Calculated properties

monoclinic Zn3GeO4 [Cm, No. 8], under 2 GPa pressure / DFT-PBEsol (remark: doubtful) / lattice constant a 5.528 Å / average nearest-neighbor distance 1.930 Å / shortest center-to-vertex distance in the O coordination polyhedron 1.877 Å / d_max from O to its first coordination shell 2.147 Å
tetragonal ordered Ge0.5Si0.5O2 [P-421m, No. 113], ε_biax = +1% in the (001) plane / DFT-PBEsol / electron band mass 0.34 m_e
rhombohedral Nb2Si4C5 [R-3m, No. 166] / r²SCAN+SOC (remark: doubtful: it includes the strain energy of another functional's geometry) / E_f -0.11 eV/atom
CrNbCN [P4/mmm], on the lattice of TiNbCN / DFT-PBE / total magnetic moment per atom 0.64 μB/atom